Calculated properties

Within AM05, CuAu-type PtNi is found to have a softest optical mode frequency at q = 0 (negative if unstable) of 196.4 cm-1.
Within PBE+D3(BJ), SnSSe in C2/m is found to have a softest optical mode frequency at q = 0 (negative if unstable) of 61.16 cm-1.
Within SevenNet-0 (machine-learned potential), CaAl₂Si₂ in P3̄m1 (biaxial ε_∥ = +1%, (0001) plane) is found to have a softest optical mode frequency at q = 0 (negative if unstable) of 85.72 cm-1.
Within PET-MAD-S 1.6 (machine-learned potential), Pb₃HfZr₂S₉ in Cmmm is found to have a softest optical mode frequency at q = 0 (negative if unstable) of -116.7 cm-1.
Within MACE-MPA-0 (machine-learned potential), MgLaLuS4 in I4mm is found to have a softest optical mode frequency at q = 0 (negative if unstable) of -109.5 cm-1.
epsilon-FeSi in P213 (+2.4% uniaxial strain along [001]) was studied in revPBE, where its softest optical mode frequency at q = 0 (negative if unstable) equals 208.4 cm-1.
Within PBE+D3(BJ), 2H-tin disulfide in P3̄m1 (uniaxially strained by -1% along [11̄00]) is found to have a softest optical mode frequency at q = 0 (negative if unstable) of 198.1 cm-1.
Within r²SCAN, GeSiO₄ in Cmmm (shear strain of +1.12% between the [001] and [100] directions) is found to have a softest optical mode frequency at q = 0 (negative if unstable) of 194.9 cm-1.
Within revTPSS, Na2HCl in R-3m (remark: doubtful) is found to have a softest optical mode frequency at q = 0 (negative if unstable) of -433.6 cm-1.
Within GGA-PBEsol, CsRbYTlCl₆ in F4̄3m is found to have a softest optical mode frequency at q = 0 (negative if unstable) of -56.26 cm-1.
La2YSc3O9 in P4/mmm was studied in MACE-MPA-0 (machine-learned potential), where its softest optical mode frequency at q = 0 (negative if unstable) equals -195.5 cm-1.
Within PW91, an ultrathin sheet of aluminum chloride (AlCl₃) (biaxially strained in plane by +3%) is found to have a softest optical mode frequency at q = 0 (negative if unstable) of 98.33 cm-1.